baddeleyite (ZrO2), Pt-on-Zr substitution (Pt_Zr), charge +2, spin 1, about C1 symmetry, nucleus: Zr with 7 O at 2.06 to 2.26 Å, 4.33 Å from the atom with the most spin | r²SCAN on HSE06 geometries (remark: hardly checked against measurements for such a metal; a lower, rearranged state exists; the isotropic part is numerically unsure by about 3 MHz; the isotropic part lacks core polarization; in a test radical the isotropic part was over 25% off the all-electron value) | a_iso(⁹¹Zr) -4.69 MHz
HfZrO4 [Pc], W-Y pair (W_Hf–Y_Hf), polar orthorhombic phase, Hf and Zr in alternate (001) planes, charge -1, spin 1, about C1 symmetry, nucleus: Zr with 7 O at 2.05 to 2.24 Å, 3.43 Å from the atom with the most spin | DD-PBE0 on HSE06 geometries (remark: hardly checked against measurements for such a metal; the isotropic part is numerically unsure by about 3 MHz; the isotropic part lacks core polarization) | a_iso(⁹¹Zr) -8.24 MHz